DFT results

According to OFR2, antimony substituting for bismuth (Sb_Bi) (site 2 of 2) in GeBi4Te7 [P-3m1] (1 in 12) has a calculated largest gap near EF of 0.612 eV and a calculated occupied-unoccupied gap of 0.612 eV. In experiments on undoped GeBi4Te7 (P-3m1), the band gap is 0.21 eV (electrical resistivity). At the LDA level, neutral antisite indium on the arsenic sublattice (In_As) in In4GaNAs4 [I-4] (30-atom cell, from the pure elements) (remark: doubtful: it includes the strain energy of another functional's geometry) shows an energy of formation of 1.99 eV. According to SG4, PbSnSTe [Pmm2] has a highest Γ-point phonon frequency of the simulation cell of 188.7 cm^-1. At the r²SCAN level, yttrium substituting for strontium (Y_Sr) in SrHfO3 [Pnma] (1 in 8) shows a ΔE_sub of 1.48 eV. At the HSE06 level, a Zr2MoAu(110) slab [P4/mmm] (7.2 Å film) shows a calculated bandgap of 0.00 eV. According to PBEsol, the (100) surface of Cd4HgS4Te [Imm2] (8.5 Å film) has a γ_surf of 0.33 J/m². At the LDA level, sulfur substituting for oxygen (S_O) (3-fold site) in CaH2PbO2Br2 [Cm] (1 in 8) (remark: doubtful: it includes the strain energy of another functional's geometry) shows a ΔE_sub of 3.41 eV. According to HSE06, a neutral tellurium vacancy (V_Te) in ZnCr2Te4 [Fd-3m] (28-atom cell, from the pure elements) (remark: doubtful: it includes the strain energy of another functional's geometry) has an energy of formation of 2.12 eV. At the r²SCAN level, a (001) slab of Ba3Au2Ge4 (about 9 Å thick (on the ordered crystal's own axes)) shows a mean density of states in a window of roughly ±0.2 eV centred on EF of 0.639 states/eV per atom. According to PBEsol+D3, an ordered HgSe0.5Te0.5(010) slab [Pmn2_1] (9.0 Å film) has an electron affinity (EA) of 4.42 eV. According to PBEsol, a (0001) slab of Mn2Ga2Si (about 10 Å thick (on the ordered crystal's own axes), with In for the outermost Ga) has a work function Φ of 4.42 eV. According to TASK, A15 Nb3Ge has a mean density of states in a window of roughly ±0.4 eV centred on EF of 0.999 states/eV per atom.